Al1 Ru2 Si1 Y1 (I4mm) by DFT-r2SCAN → resistivity times mean free path, ρλ (along c) 103.5 10⁻¹⁶ Ω m²